InNbO4 (indium orthoniobate) in Pnc2 by DFT-r2SCAN → ε∞ 4.82, ionic permittivity 14.3, index of refraction (n) 2.20, refractive index anisotropy (Δn) 0.128, sub-bandgap reflectance 0.140, clamped-ion polarisability 9.76 Å³ per formula unit
Al2SeS2 in I41md, conduction electrons by r2SCAN + spin-orbit coupling → (S²σ/τ)_max at room temperature subject to abs(S) ≥ 100 μV/K 2.5 ×10¹⁰ W/(m K² s), (S²σ/τ)_max at T = 600 K subject to abs(S) ≥ 100 μV/K 6.9 ×10¹⁰ W/(m K² s), (S²σ/τ)_max at T = 900 K subject to abs(S) ≥ 100 μV/K 15 ×10¹⁰ W/(m K² s)
SrAs2O6 in P-31m, at T = 600 K by DFT-r2SCAN → cubic anharmonic force as a percentage of the harmonic force at classical thermal displacements 16, four-phonon percentage of the total scattering rate of heat-carrying phonons 8, Wigner coherence term as a percentage of total κL 7
NiAu2GeO4 in P2/m, at 600 K by r2SCAN+U → κ_lat 8.3 W/mK, isotopically pure κph 8.3 W/mK, phonon thermal conductivity for a grain size of 100 nm 5.8 W/mK, lattice thermal diffusivity 2.5 mm²/s, constant-volume volumetric heat capacity ρc_v 3.25 MJ/(m³ K), heat-capacity-weighted relative anharmonic linewidth (% of phonon frequency) 2.7
CaS3O10 in P21/c by DFT-r2SCAN → F_vib(50 K) 97 meV/atom, F_vib(100 K) 95 meV/atom, F_vib(200 K) 86 meV/atom, F_vib(298 K) 70 meV/atom, F_vib(600 K) -9 meV/atom, F_vib(1000 K) -164 meV/atom
CuIn2PS2 in I-4m2, at 600 K by DFT-r2SCAN → median phonon MFP for thermal transport 79 nm, median group velocity of heat-carrying phonons 2.3 km s⁻¹, κ-weighted median phonon relaxation time 34 ps
pyrochlore-type lanthanum zirconium oxide, p-type carriers by HSE06 + spin-orbit coupling → thermopower at room temperature for a doping level of 1e+18 cm⁻³ 714 μV/K, thermopower at room temperature for a doping level of 1e+19 cm⁻³ 516 μV/K, thermopower at room temperature for a doping level of 1e+20 cm⁻³ 321 μV/K, thermopower at room temperature for a doping level of 1e+21 cm⁻³ 140 μV/K
PbFCl-type terbium oxide chloride, at T = 600 K by DFT-r2SCAN → κ-weighted median phonon group velocity for transport along the most conductive direction 2.3 km s⁻¹, median τph (heat carriers, highest-κ direction) 1.7 ps